Computed values

DFT-r2SCAN predicts that tetragonal CaY3Mg4 intermetallic (P4/mmm) (remark: metallic, and in good metals electrons carry most of the heat) has a bulk over shear modulus of 1.53, a longitudinal sound speed of 5.02 km/s, a transverse sound speed of 2.97 km/s, a mean sound speed of 3.29 km/s, a Debye temperature of 320 K and a minimum lattice thermal conductivity of 0.65 W/(m K).